| crystal | space group | system | method | surface energy γ [J/m²] |
|---|---|---|---|---|
| CsBaTi5NbBi4Sb4 | Fmm2 | (001) surface | r2SCAN+rVV10 | 0.19 |
| bismuth copper bromide (BiCuBr4) | P-1 | (001) face | r2SCAN | 0.04 |
| half-Heusler ScPtSb | F-43m | (210) surface | r2SCAN | 1.46 |
| ScTi2GeN2 | R-3m | (10-11) surface | r2SCAN | 1.76 |